With r²SCAN+rVV10, we obtain for a surface Al atom (bonded to 6 Al, and to N of the adsorbate; 1.3 Å below the adsorbate-free surface's top heavy atom; one of 2 alike) beside reacted NF3 (split into N (on Al) and 3 × F (on Al)) on clean Al(111) (coverage 0.91 per nm²) (remark: other products may be lower) a shortest bond length Al-Al of 2.81 Å, a longest bond length Al-Al of 2.97 Å and a bond length Al-N (to the adsorbate) of 1.96 Å.